Calculated properties

Task: estimate the rev-vdW-DF2 result for a neutral Li vacancy in Li2HfBr6 (P-31m) (27-atom cell).
Answer: net spin moment of the cell 0.920 μB and largest spin moment on one atom 0.092 μB

Q: What does TASK give for an In substitutional on Si (In(Si)) in Sr₃SiO₅ (#130) (1 in 4)?
A: The net spin moment of the cell is 0.999 μB and the largest spin moment on one atom is 0.219 μB.

Q: What does SCAN+rVV10 give for Nb substituting for Si in SiO2 (P6322) (1 in 12)?
A: The net spin moment of the cell is 1 μB and the largest spin moment on one atom is 0.790 μB.

Q: What does WC give for Pt substituting for Li (site 3 of 3) in β-Li3TaO4 (C2/c) (1 in 12)?
A: The net spin moment of the cell is 1 μB and the largest spin moment on one atom is 0.625 μB.